Task: estimate the PBEsol on rescaled r2SCAN geometries result for (111) cleavage with Mn replacing Cu atoms at the fracture plane in Cu in Fm-3m (9.04 Mn per nm² or 1 per 2 primitive cells of the plane, neutral cell, cut between atomic planes 2.06 Å apart) (remark: not checked against measurements).
Answer: change in rigid work of separation per Mn atom relative to the pure crystal 0.12 eV, peak cohesive stress in unrelaxed cleavage, approximated by the stress at r2SCAN's peak-stress opening 24.8 GPa and relative change in maximum cleavage stress with respect to the pristine crystal, estimated at the separation where the r²SCAN traction peaks 5.2 %